Simulation summary

Compound, Symmetry, System, Functional, V/N [Å³ per atom]
InBP2, R3m, +1% biaxial strain in the (0001) plane, PBE+D3, 18.5